DFT results

Formula & Space group & Theory & Reflectance (λ = 450 nm) [%] & Reflectance (λ = 550 nm) [%] & Reflectance (λ = 633 nm) [%] & Reflectance (λ = 650 nm) [%] \\
\hline
Au2 Ga5 Sr1 & Immm, orthorhombic & r2SCAN & 66 & 68 & 67 & 68 \\